Simulation summary

Sn₈AuAg in C222 / PET-OMat-S (machine-learned potential) (remark: without LO-TO splitting) / highest-frequency Γ mode without LO–TO splitting: 132 cm⁻¹
SnCO₄ in C2 / SevenNet-0 (machine-learned potential) (remark: without LO-TO splitting) / highest-frequency Γ mode without LO–TO splitting: 997 cm⁻¹
TaSiC₂ in R3m / PET-MAD-S 1.6 (machine-learned potential) (remark: without LO-TO splitting) / highest-frequency Γ mode without LO–TO splitting: 781 cm⁻¹
ZnEuS₂ in R3̄m / MACE-MPA-0 (machine-learned potential) (remark: without LO-TO splitting) / highest-frequency Γ mode without LO–TO splitting: 263 cm⁻¹
PtCoRu₂Si₈ in R3̄m / SevenNet-0 (machine-learned potential) (remark: without LO-TO splitting) / highest-frequency Γ mode without LO–TO splitting: 354 cm⁻¹
ZnCdTe₂ in P3m1, (0001) biaxial strain, ε = +0.75% / PBEsol+D3 (remark: without LO-TO splitting) / highest-frequency Γ mode without LO–TO splitting: 192 cm⁻¹
RuZrPb₂O₆ in Pmm2 / SevenNet-l3i5 (machine-learned potential) (remark: without LO-TO splitting) / highest-frequency Γ mode without LO–TO splitting: 707 cm⁻¹
Zn₂La in P6/mmm, [11̄00], [0001] shear strain component = +2.25% / PET-OMat-S (machine-learned potential) (remark: without LO-TO splitting) / highest-frequency Γ mode without LO–TO splitting: 160 cm⁻¹
B2 ZnNi / DFT-r2SCAN (remark: without LO-TO splitting) / highest-frequency Γ mode without LO–TO splitting: 250 cm⁻¹
CdSnSeTe in Ima2 / SevenNet-0 (machine-learned potential) (remark: without LO-TO splitting) / highest-frequency Γ mode without LO–TO splitting: 158 cm⁻¹
Al₄CoRh in P4/mmm / MACE-MPA-0 (machine-learned potential) (remark: without LO-TO splitting) / highest-frequency Γ mode without LO–TO splitting: 362 cm⁻¹
AlB2-type MoB₂, [0001], [112̄0] shear strain component = +0.75% / DFT-PBEsol (remark: doubtful: differences from other cells or methods may come from unequal k-meshes, smearings or other settings; without LO-TO splitting) / highest-frequency Γ mode without LO–TO splitting: 850 cm⁻¹
Ag2Bi in P6/mmm / DFT-PBEsol (remark: without LO-TO splitting) / highest-frequency Γ mode without LO–TO splitting: 134 cm⁻¹
MgBe2As2 in P-3m1 / revPBE (remark: without LO-TO splitting) / highest-frequency Γ mode without LO–TO splitting: 465 cm⁻¹
BeH₂ in P3₁21 / SevenNet-l3i5 (machine-learned potential) (remark: without LO-TO splitting) / highest-frequency Γ mode without LO–TO splitting: 1950 cm⁻¹
Ce2TiAlO6 in P4/mmm / SevenNet-l3i5 (machine-learned potential) (remark: without LO-TO splitting) / highest-frequency Γ mode without LO–TO splitting: 728 cm⁻¹